perovskite-phase SrZrO3 with In occupying 1 of the Zr sites and F occupying 1 of the O sites in 8 formula units, most stable of the configurations tested, unstressed, P1 space group
functional: r2SCAN+rVV10
remark: not checked against measurements
effective coordination number of Zr: 6
largest displacement of Zr from its ideal site: 0.12 Å
mean bond length of In: 2.139 Å
shortest bond of In: 2.104 Å
effective coordination number of In: 5.9
largest displacement of In from its ideal site: 0.09 Å

Pca2₁ ZrO2 with an uncompensated oxygen-vacancy concentration of 3.12% of the O sublattice, epitaxially constrained to the polar phase's -2% biaxially strained (111) plane, in its own most stable orientation, Zr32O62 cell
functional: r2SCAN+rVV10
effective coordination number of Zr: 6.5
mean bond length of Zr: 2.130 Å
effective coordination number of O: 3.4
mean bond length of O: 2.128 Å